DFT results

NiAs-type NiBi in P63/mmc, (11-20) surface, 10.3 Å film by DFT (PBEsol) -> γ_surf 0.9 J/m2
(0001)-oriented alpha-quartz silicon(IV) oxide surface in P3_221, film thickness 7.3 Å by r2SCAN meta-GGA -> γ_surf 2.6 J/m2; vs experimental value: SiO2 (quartz, P3121): mean surface energy = 0.78 J/m² (powder)
(11-20)-oriented WC-type niobium(III) nitride surface, film thickness 5.9 Å by PET-MAD-S 1.6 (machine-learned potential) -> γ_surf 3.2 J/m2
(11-20)-oriented NiAs-type chromium monoantimonide surface, film thickness 4.0 Å by DFT (PBE) -> γ_surf 0.7 J/m2
HfTaC2 in R-3m, (11-20) surface, 6.3 Å film by DFT-LDA -> γ_surf 4.0 J/m2
WMoIn2As2 in C2/m, (100) surface, 14.0 Å film by PET-OMat-S (machine-learned potential) -> γ_surf 0.4 J/m2
(001)-oriented beta-ruthenium tetraphosphide surface, film thickness 11.7 Å by rev-vdW-DF2 (remark: doubtful: it includes the strain energy of another functional's geometry) -> γ_surf 1.7 J/m2
ZnO (zinc monoxide) in P4_2/mnm, (100) surface plane, film thickness 5.6 Å by rigid-ion Morse (force field) -> γ_surf 0.9 J/m2
(10-10)-oriented L11 NiCu surface in R-3m, film thickness 5.7 Å by DFT (PBEsol) -> γ_surf 2.4 J/m2
(11-20)-oriented Mg2CdZn2S5 surface in R3m, film thickness 3.9 Å by DFT (PBE) (remark: doubtful: it includes the strain energy of another functional's geometry) -> γ_surf 0.3 J/m2
(100)-oriented LaCo2GeSi surface in I4mm, film thickness 8.0 Å by PET-OMAD-S (machine-learned potential) -> γ_surf 1.5 J/m2
(110)-oriented MoCoSi surface in F-43m, film thickness 3.9 Å by RPBE (remark: doubtful: it includes the strain energy of another functional's geometry) -> γ_surf 2.0 J/m2
(0001)-oriented 2H-gold surface, film thickness 7.2 Å by PET-OMat-S (machine-learned potential) -> γ_surf 0.6 J/m2; vs experimental value: Au (Fm-3m): mean surface energy = 1.41 J/m² (at melting point, in vacuum, zero creep)
CaZn2As2 in P-3m1, (10-11) surface, 6.4 Å film by PET-OMAD-S (machine-learned potential) -> γ_surf 0.8 J/m2
(10-10)-oriented hexagonal diplatinum silicide surface, film thickness 22.5 Å by PET-OMAD-S (machine-learned potential) -> γ_surf 1.7 J/m2
Rb2ClBr in P4/mmm, (110) surface, 14.5 Å film by DFT (PBE) -> γ_surf 0.1 J/m2